Calculated properties

the intermediate in the aqueous cleavage of the Al-N bond of AlF2(H2O)-NHAl(OH)2(H2O) (a cluster model of AlN) by H3PO4, 3 further explicit waters, etchant at 1 mol/L, a path on which the metal first binds the new group; at this point: with the bond whole and a new group other than water on the metal by B3LYP-D4/C-PCM -> Al-N distance (bond to the leaving group) 2.005 Å
originally adsorbate-free diamond(100) with rows of non-buckled dimers in 2×1 order, with 19.8 Cl nm⁻² added by adsorption, 1.01 nm² cell by r2SCAN+rVV10 (remark: a rebuilt layer, which a real surface needn't reach; r2SCAN+rVV10's magnetism here may be an artefact) -> mean Bader charge (added Cl bonded to 1 C) -0.18 e, mean Cl-C bond length (added Cl bonded to 1 C) 1.761 Å
Hf(CH₃O)(CH₃)* → Hf(CH₃O)* + CH₃* on the Si-terminated HfSi(210) surface (b < c < a) by RPBE//rev-vdW-DF2 (remark: this method puts whole depositions too far uphill) -> reaction energy (each species adsorbed separately) 1.25 eV
zinc-blende GaAs (space group F-43m), Pt on Ga's site, charge -2, spin 1/2, about Cs symmetry, nucleus: Ga with 4 As at 2.44 to 2.48 Å, 4.02 Å from the atom with the most spin, mean of 2 alike by PBEsol on HSE06 geometries (remark: the isotropic part lacks core polarization) -> isotropic ⁶⁹Ga hyperfine coupling a 47.7 MHz, axial ⁶⁹Ga hyperfine coupling b (A∥ = a + 2b) 3.09 MHz
amorphous indium-gallium oxide (1:5 In:Ga), O atom (bonded to 1 In and 2 Ga; 2.61 Å from the defect) at interstitial H (charge -1; as H on metal; nearest metals Ga at 1.6 Å, In at 2.1 Å, Ga at 3.0 Å, Ga at 3.0 Å and Ga at 3.3 Å) by HSE06 on r2SCAN geometries (remark: such values missed their lab check; a learned potential made the glass; usually not the lowest form at this charge) -> quadrupole coupling C_Q of ¹⁷O 4.19 MHz
cubic TiN (titanium nitride) (space group Fm3̄m, cubic), Be diffusing by the vacancy mechanism, on N's site, paired with a vacancy of N by DFT (r2SCAN) (remark: not checked against measurements) -> solute-vacancy binding energy (positive if they attract) 0.08 eV
a-InGaZnO (In:Ga:Zn = 1:3:2), O atom (bonded to 1 Ga and 3 Zn; to 2 Ga and 1 Zn without the defect; 3.41 Å from the defect) at interstitial H (charge +1; as a hydroxyl; nearest metals Ga at 2.3 Å, Zn at 2.4 Å, Zn at 2.4 Å, Ga at 2.7 Å and Zn at 2.7 Å) by DFT (r2SCAN) (remark: such values missed their lab check; a learned potential made the glass; the sign means little, as η is near 1) -> quadrupole coupling C_Q of ¹⁷O 2.11 MHz, field-gradient asymmetry η 0.95
thermal ALD of ScSi on Sc/Si-terminated ScSi(010) (axes c < a < b) from Sc(MeCp)3, then SiH2Cl2, doses: 10 Pa for 2 s then 100 Pa for 10 s, with 5 s purges by a mean-field microkinetic model on r2SCAN+rVV10//rev-vdW-DF2 (worse than guessing on published processes) (remark: this model missed its lab check; the model has no silicide that is richer in Si; growth from the precursor alone may be false; the precursor already loosens a ligand as it lands; the model has no sink for the precursor's carbon, so any that stays limits growth; no growth of ScSi; that may be false, as this functional puts deposition too far uphill) -> net Sc growth per cycle (100 °C) 0.00 atoms/nm²
(001) surface of anatase TiO₂, initially clean, following adsorption of 7.0 HF nm⁻², 1.28 nm² cell by r2SCAN+rVV10 (remark: a rebuilt layer, which a real surface needn't reach; the starting surface has a lower form) -> highest occupied level of the slab's upper half (relative to vacuum) -7.61 eV, lowest unoccupied level of the slab's upper half (relative to vacuum) -4.87 eV
(OH + H)/Si₀.₅Ge₀.₅(100) (Si–OH and Ge–H on each dimer, alternate sides of the row), O atom (in CO; bonded to C) of reacted CO (inserted into a surface Ge-Si bond), coverage 0.82 per nm² by PBEsol ΔSCF on r2SCAN+rVV10 geometries (remark: not checked against measurements; one random arrangement of the alloy; other products may be lower; less sure, as electrons probably drifted into a level that the hole pulls down) -> core-level O 1s binding-energy shift (relative to O bonded to C in gaseous CO) -7.33 eV
solution-phase reaction SiF₃(CH₂Cl) + H₂O → CH₃Cl + SiF₃(OH) (solvent: water), undissociated molecules at 1 mol/L in pure water, no explicit solvent by LC-ωPBE-D3(BJ)/SMD//B3LYP-D4 (remark: checked against only a few measurements) -> Gibbs energy of reaction at 25 °C -106.5 kJ/mol
an O vacancy with added H near the interface of monoclinic HfO2(001) on amorphous SiO2, 2.5 Å into the monoclinic HfO2 from interface 1 by HISS (remark: one site in one model; a nearby site is lower; a lower state of another sort isn't counted; includes a wider rearrangement of the stack; the same calculation in HSE06 missed its lab check) -> transition level above valence band of monoclinic HfO2 (+1/-1) 5.25 eV